Sr2CaPbSe4 (#10) by DD-RSH-CAM => calculated largest gap near E_F 3.151 eV, calculated electronic gap between occupied and empty levels 3.151 eV
Sc6IrAg5 (#71), neutral iridium-on-scandium antisite defect (next to 6 Ag, 2 Ir and 6 Sc), 24-atom cell, from the pure elements by r2SCAN meta-GGA => formation enthalpy -0.69 eV